DFT-HSE06 gives Re_Ti in anatase (TiO2) a distance from the Re atom to its nearest neighbour, O (charge +3) of 1.83 Å, a displacement of the Re atom from the lattice site (charge +3) of 0.00 Å, a distance from the Re atom to its nearest neighbour, O (charge +2) of 1.82 Å, a displacement of the Re atom from the lattice site (charge +2) of 0.10 Å, a distance from the Re atom to its nearest neighbour, O (charge +1) of 1.85 Å and a displacement of the Re atom from the lattice site (charge +1) of 0.09 Å.
DFT-HSE06 gives Re on Zr's site in ZrO2 [P42/nmc] a distance from the Re atom to its nearest neighbour, O (charge 0) of 2.00 Å, a displacement of the Re atom from the lattice site (charge 0) of 0.01 Å, a distance from the Re atom to its nearest neighbour, O (charge -1) of 2.09 Å and a displacement of the Re atom from the lattice site (charge -1) of 0.00 Å.
DD-RSH-CAM predicts that Re_Ta in B-Ta2O5 has a distance from the Re atom to its nearest neighbour, O (charge +2) of 1.71 Å, a displacement of the Re atom from the lattice site (charge +2) of 0.07 Å, a distance from the Re atom to its nearest neighbour, O (charge +1) of 1.70 Å, a displacement of the Re atom from the lattice site (charge +1) of 0.07 Å, a distance from the Re atom to its nearest neighbour, O (charge 0) of 1.79 Å and a displacement of the Re atom from the lattice site (charge 0) of 0.10 Å.
DD-RSH-CAM gives Re on Mg's site in MgAl2O4 spinel [Fd-3m] (remark: this charge state isn't settled) a distance from the Re atom to its nearest neighbour, O (charge +2) of 1.88 Å, a displacement of the Re atom from the lattice site (charge +2) of 0.03 Å, a distance from the Re atom to its nearest neighbour, O (charge +1) of 1.99 Å, a displacement of the Re atom from the lattice site (charge +1) of 0.04 Å, a distance from the Re atom to its nearest neighbour, O (charge 0) of 2.09 Å and a displacement of the Re atom from the lattice site (charge 0) of 0.01 Å.